Crystal; Space group; System; Method; Result
Co2NiGa3; P4/mmm; (110) slab, 7.9 Å thick layer; r2SCAN+rVV10; "density of states within about 0.2 eV of the Fermi energy 0.422 states/eV per atom; spin polarisation in the vicinity of the Fermi level -28.11 %; max. atomic spin moment ms 1.246 μ_B"
YIr2P2; P4/nmm; -; hybrid DFT (HSE06); density of states within about 0.2 eV of the Fermi energy 0.265 states/eV per atom
TiPo; P63/mmc; (10-10) slab, 9.7 Å thick layer; hybrid DFT (HSE06); density of states within about 0.2 eV of the Fermi energy 0.495 states/eV per atom
L10 AuCu; P4/mmm; -; hybrid DFT (HSE06); density of states within about 0.2 eV of the Fermi energy 0.242 states/eV per atom
Au2Zn2In; P4/mbm; -; SG4; density of states within about 0.2 eV of the Fermi energy 0.286 states/eV per atom
V5Ni; Cmmm; -; v2-sregTM; density of states within about 0.2 eV of the Fermi energy 1.143 states/eV per atom
TiNb; I4/mmm; -; r2SCAN+SOC; density of states within about 0.2 eV of the Fermi energy 1.687 states/eV per atom
VSe2; P63/mmc; sheet, N = 4 layers; HSE06+D3(BJ); "density of states within about 0.2 eV of the Fermi energy 0.117 states/eV per atom; spin polarisation in the vicinity of the Fermi level 66.04 %; max. atomic spin moment ms 1.363 μ_B"